Calculated properties

At the r2SCAN + SOC level, Cs₂CrI₂Cl₂ (space group Cmce) shows a magnetocrystalline anisotropy constant of 0.0001 MJ/m³ and a MAE of 0.0001 meV per magnetic atom.
At the HSE06 + SOC level, half-Heusler TaFeSb shows a ni(900 K) of 1.7e+16 per cm³.
According to r2SCAN with HSE06 band edges, La on Ba's site in BaAl2O(BO3)2 (space group R32) (in the growth that favours it most) (remark: further charges may be stable) has a defect formation energy at mid-gap of 0.46 eV.
At the r2SCAN + SOC level, MoCr₁₀C₃ (space group Fm3̄m) shows an orbital contribution to the Mo magnetic moment with spins oriented along [1 −0.76 0.31] of -0.007 μ_B and an orbital contribution to the Mo magnetic moment with spins oriented along [−0.40 −0.11 1] of -0.008 μ_B.
According to r2SCAN shifted to the HSE06 gap, Na₄CuAgP₂ (space group C2/m) has a theoretical blueshift of the absorption onset from the bandgap of 0.29 eV and an absorption coefficient at 589 nm from direct transitions of 34 per μm.
According to DFT-r2SCAN, the 189Os Mössbauer spectrum of ZrOsP (space group Pnma) has an Os quadrupole interaction eQV_zz of 5.33 mm/s, an electric field gradient Vzz at Os of 7.48 ×10²¹ V/m² and an asymmetry parameter of the electric field gradient at Os of 0.16.
At the r2SCAN + SOC level, MnCoSn₄ (space group I422) shows a magnetocrystalline anisotropy constant of 0.22 MJ/m³ and a MAE of 0.079 meV per magnetic atom.
At the DFT-r2SCAN level, the 193Ir Mössbauer spectrum of IrGe13Si17P (space group Pm) shows an Ir Mössbauer ΔEQ of -5.88 mm/s, an electric field gradient Vzz at Ir of -33.7 ×10²¹ V/m² and an asymmetry parameter of the electric field gradient at Ir of 0.92.
According to r2SCAN + SOC, electrons in rock-salt PbSe (space group Fm-3m) (remark: The undoped crystal's own electrons and holes change the coefficient by 10 μV/K or more up to 10¹⁸ per cm³ at 300 K, up to 10¹⁹ at 600 K and up to 10¹⁹ at 900 K, and the second set's often at heavier doping and lower temperature too. Those values hang on the gap, and on giving electrons and holes the same relaxation time. r2SCAN usually makes a gap too narrow. HSE06 gives these bands a gap of 0.14 eV) has a (S²σ/τ)_max at T = 900 K of 50 ×10¹⁰ W/(m K² s).
According to r2SCAN with HSE06 band edges, La on Ba's site in Ba3(VO)2(PO4)4 (space group P-1) (site 2i at 0.42 0.79 0.41, in equilibrium with the phases into which the crystal would decompose) (remark: further charges may be stable) has a defect formation energy at the valence band maximum (q = +1) of -1.23 eV and a defect formation energy at the valence band maximum (q = 0) of 0.96 eV.
At the r2SCAN with HSE06 band edges level, a native niobium interstitial in LuNbO₄ (space group P2/c) shows a (2+/1+) double donor level above the valence band of 3.20 eV, a (2+/1+) double donor level below the conduction band of 1.77 eV, a (1+/0) donor level above the valence band of 3.83 eV, a (1+/0) donor level below the conduction band of 1.14 eV, a (0/1−) acceptor level above the valence band of 4.21 eV and a (0/1−) acceptor level below the conduction band of 0.76 eV.
At the r2SCAN with HSE06 band edges level, an aluminum substitutional on hafnium in Mg₂HfO₄ (space group C2/m) (in the growth that favours it most) (remark: further charges may be stable) shows a defect formation energy at the valence band maximum (q = 0) of 2.17 eV and a defect formation energy at the valence band maximum (q = -1) of 3.75 eV.